Calculated properties

## Ca3Pd2 (space group R-3)
r2SCAN+rVV10 results
magnetic moment per atom: 0.0 μ_B/atom

## Ba3Ga3TaSi2O14 (space group P321)
HSE06 results
theoretical smallest valence-to-conduction band separation at the same k-point: 5.74 eV
theoretical band gap with SOC: 5.62 eV
ρ_calc: 5.46 g/cm^3
energy relative to the most stable decomposition products: -17 meV/atom

## CoFeSi (101) surface (space group Pnma)
r2SCAN results
work function: 4.6 eV

## CaNi4O8 (space group R-3m)
r2SCAN+U+rVV10 results
ΔHf: -1.2 eV per atom

## Ag2AlInTe4 (space group I-4)
HSE06 results
theoretical smallest valence-to-conduction band separation at the same k-point: 1.52 eV

## Ba2NaO6Re (111) surface (space group Fm-3m)
band alignment in G0W0 (on r2SCAN's bands) results
remark: about 1.9 eV more on a face of like energy
G0W0 ionization potential of the most stable surface: 4.94 eV
G0W0 electron affinity of the most stable surface: 1.10 eV

## O6Sc3Y (30-1) surface (space group P21/m)
r2SCAN+rVV10 results
specific surface energy: 1.4 J m⁻²

## GaPt6Ti (space group P4/mmm), B interstitial defect (B_i)
r2SCAN results
single-atom boron binding energy in the host: -0.44 eV
volume change on inserting one B atom: 11.9 Å^3
change in total magnetization of the cell upon insertion of one B atom: 0.00 μ_B

## Hf3N4Sc2 (space group C2/m), neutral missing N atom (V_N)
r2SCAN results
net magnetic moment of the vacancy supercell relative to the pristine supercell: 0.00 μ_B

## FeKMo2O8 (space group P-3m1)
r2SCAN+U results
cell volume per atom: 17 Å³ per atom

## N48RuW23 (space group C222)
r2SCAN results
magnetic moment per atom: 0.0 μ_B/atom

## InLa2Pt2 (space group P4/mbm)
r2SCAN results
bulk modulus B: 88 GPa